[DFT-PBE] Cd5 S3 Se2 (11-20) surface (space group R3m), film 4.3 angstroms in thickness: calculated direct gap E_g,dir = 2.016 eV
[DFT-PBE] WMnAs (space group P4/nmm), (100) surface, 5.7 Å film (remark: doubtful): WF = 4.67 eV
[DFT (LDA)] MgCdSn2P4 (space group I-4): calculated largest gap near E_F = 0.797 eV, calculated HOMO-LUMO gap = 0.797 eV
[DFT (r2SCAN)] Cd1 Mg1 O3 Zn1 (space group P21/m), gold substitutional on cadmium, sublattice concentration 1/4: unit-cell edge length a = 5.461 Å, unit-cell parameter b = 3.106 Å, cell length c = 7.652 Å, average bond length at the dopant site (6 nearest neighbors) = 2.373 Å, change in average atomic volume = 0.321 %
[DFT-PBEsol] Ge1 Pd2 Pt2 Si3 (space group Pm): average DOS within approximately ±0.4 eV of the Fermi level = 0.258 states/eV per atom, ΔE_mix vs. Pm Pt4GeSi3 and Pm Pd4GeSi3 = -7.998 meV atom⁻¹
[DFT-PBE] R8 Ge (11-20) surface (space group R-3), film thickness: 7.4 Å, termination: H: CBM depth below vacuum = 3.49 eV
[DFT (LDA)] Cu1 H3 Sr1 (space group Pm-3m), platinum substitutional on copper, sublattice concentration 1/8: average DOS within approximately ±0.4 eV of the Fermi level = 0.072 states/eV per atom
[DFT (r2SCAN)] TaNbC2 (space group R-3m): average DOS within approximately ±0.2 eV of the Fermi level = 0.320 states/eV per atom, Fermi-surface average of v_F = 8.003 10⁵ m/s
[DFT (LDA)] Hf1 O9 Pb1 Si3 (space group P-6c2): electron band mass = 1.66 mₑ
[DFT-PBE] Ge1 Hf1 O8 Sn2 (space group Cmm2), neutral missing oxygen atom (site 3 of 4), supercell of 24 atoms: mean outward relaxation of the nearest neighbours around the defect = -0.152 Å, greatest distance moved by any host atom = 0.649 Å
[DFT-PBE] C2 Nb1 Zr1 (11-20) surface (space group R-3m), film 4.8 angstroms in thickness: WF = 3.71 eV
[DFT (r2SCAN)] Ge3 Si5 (space group Cm), neutral germanium on the silicon site (site 2 of 5), 32-atom host supercell, Si-rich regime (remark: doubtful: it includes the strain energy of another functional's geometry): formation energy E_f = -0.04 eV
[GLLB-SC] Mo2 S2 Se1 Te1 (space group Cm), two-dimensional crystal, number of layers: 2: harmonic average of the effective mass of holes over crystal directions = 1.495 mₑ
[DFT (LDA)] Ga2 In1 P3 (space group I-4m2), neutral missing indium atom, supercell of 30 atoms: calculated largest gap near E_F = 0.748 eV, calculated HOMO-LUMO gap = 0.000 eV
[DFT-PBE] Cd1 Sb4 Zn1 (110) surface (space group F222), film 6.9 angstroms in thickness: E_surf = 0.41 J/m²
[DFT (r2SCAN)] orthorhombic NiGe (space group Pnma), (100) surface, 10.6 Å film: average DOS within approximately ±0.2 eV of the Fermi level = 0.410 states/eV per atom
[HSE06@PBE] O2 Sn1 (10-10) surface (space group P3121), film 7.6 angstroms in thickness: calculated band-gap energy = 2.84 eV; vs experiment: bulk O2 Sn1 (rutile, P42/mnm): band gap 3.5 eV
[SCAN] hcp Cu (0001) surface, film 8.3 angstroms in thickness: WF = 4.93 eV; vs experiment: Cu (phase not stated): work function 4.65 eV (polycrystal or average over low-index faces)
[DFT-PBE] Hf1 Si1 Ta1 (space group Fmmm), tin substitutional on tantalum, sublattice concentration 1/12: average DOS within approximately ±0.4 eV of the Fermi level = 0.525 states/eV per atom
[PET-OMat-S (machine-learned potential)] N1 Ti1, neutral missing titanium atom, 32-atom host supercell, Ti-rich regime: formation energy E_f = 3.36 eV
[PBE+D3(BJ)] Hf2 S6 Sn1 (space group C2/m), two-dimensional crystal, number of layers: 1: average nearest-neighbour interatomic distance = 2.523 Å, separation of the outermost nuclei along the surface normal = 3.129 Å, unit-cell edge length a = 3.622 Å, unit-cell parameter b = 18.96 Å
[DFT (LDA)] Ba1 O6 Sr1 Ti2 (space group Fm-3m): electron band mass = 0.53 mₑ
[DFT-PBEsol] As1 Cd2 Mg1 P1 (11-20) surface (space group P3m1), film 8.4 angstroms in thickness: average nearest-neighbour interatomic distance = 2.621 Å, film thickness (nucleus to nucleus) = 7.082 Å, shortest interatomic distance = 2.548 Å
[SevenNet-0 (machine-learned potential)] Mo1 N1 Ta1 (space group P4/nmm): formation energy from the elements = -0.84 eV/atom